First-principles data

reactant complex of the gas-phase oxidative addition CuCp + H2O → CuHCp(OH), in the singlet electronic state
functional: ωB97X-D3(BJ)
O-H internuclear distance for the bond broken in going from reactants to products: 0.97 Å
Mayer bond order (MBO) of the O–H bond cleaved during the reaction: 0.96
Cu–O separation for the bond created by the reaction: 2.03 Å
bond order (Mayer) of the Cu–O bond formed on going from reactants to products: 0.36
Cu–H separation for the bond created by the reaction: 2.54 Å
bond order (Mayer) of the Cu–H bond formed on going from reactants to products: 0.00